DFT results

## CsRbSbF5 (space group Amm2)
WC results
remark: doubtful: it includes the strain energy of another functional's geometry
mixing energy relative to Rb2SbF5 and Cs2SbF5 in the Cmcm structure: 3.026 meV/atom